Task: estimate the RPBE result for grain-boundary diffusion of Zn along the (10-11)[1-210] symmetric tilt boundary of hcp Ru (remark: the same calculation in r2SCAN missed its lab check).
Answer: Q along [1-210] (formation + migration) 3.53 eV, Q along [10-1-2] (formation + migration) 4.14 eV, change in diffusion activation energy from bulk to boundary (direction of lowest activation energy) -0.88 eV and activation energy of the triple product sδD_gb minus that of bulk diffusion (easiest direction) -1.35 eV